Computed values

Calculations on the Mn_Cu-B_i pair in cubic Cu (space group Fm3̄m) (supercell of 108 sites, pair distance 2.06 Å, 4 shared host neighbours, B with 5 neighbouring Cu) with RPBE on rescaled r2SCAN geometries (remark: not checked against measurements; the lone B has another site of nearly the same energy) yield a binding energy E_b (positive values indicate an attractive interaction) of 0.119 eV.
Calculations on the Ti-C pair (Ti on Co's site and interstitial C) in Co (space group Fm-3m) (108-site supercell, 3.05 Å apart, sharing 3 host neighbours, C beside 6 Co) with DFT (r2SCAN) (remark: not checked against measurements; r2SCAN overstates cobalt's moment) yield a binding energy E_b (positive values indicate an attractive interaction) of 0.195 eV.
With DFT (r2SCAN), we obtain for the C-F pair, with C interstitial and F substituting off-center for Mo, in cubic Mo (space group Im3̄m) (108-site supercell, C–F distance 3.02 Å, 2 shared host neighbors, C coordinated by 6 Mo and F by 5 Mo) (remark: not checked against measurements; may include binding to the vacancy beside F; the interaction reaches far, so further shells and periodic images may matter) a binding energy E_b (positive values indicate an attractive interaction) of 0.232 eV.
Calculations on the interstitial-substitutional N-P pair (P on the Ru site) in hexagonal Ru (space group P6₃/mmc) (separated by 3.50 Å, 1 host atom adjacent to both, 6 Ru around N, 96-site supercell) with DFT (r2SCAN) (remark: not checked against measurements; the interaction reaches far, so further shells and periodic images may matter) yield a binding energy E_b (positive values indicate an attractive interaction) of 0.130 eV.